First-principles data

## Mg2Zn9GeF24 (#12)
HSE06 hybrid DFT results
theoretical band gap: 4.80 eV

## NaLiO (P4/nmm)
HSE06 hybrid DFT results
theoretical band gap: 5.10 eV

## Hf3BN (P21/m)
r2SCAN meta-GGA results
theoretical band gap: 0.00 eV

## BaSn3O4 (P-62c)
r2SCANh results
theoretical band gap: 2.45 eV

## Bi2(SeO3)2(SeO4) (C2/c)
HSE06 hybrid DFT results
theoretical band gap: 4.97 eV

## Cu3Al4O8 (#14)
r2SCAN+U results
theoretical band gap: 1.20 eV

## Tl2MoO6 (#15)
DD-r2SCANH with spin-orbit coupling results
theoretical band gap: 2.17 eV

## NaTi7V7O24(SO4) (#1)
r2SCAN+U results
theoretical band gap: 1.09 eV

## LiSr2Mg2GaN4 (#11)
HSE06 hybrid DFT results
theoretical band gap: 2.99 eV

## Ce2ZrO6 (#164)
HSE06 hybrid DFT results
theoretical band gap: 3.39 eV

## Li2GdSiN3 (C2/m)
HSE06 hybrid DFT results
theoretical band gap: 3.14 eV

## Sc18Al7N12 (#189)
r2SCAN meta-GGA results
theoretical band gap: 0.00 eV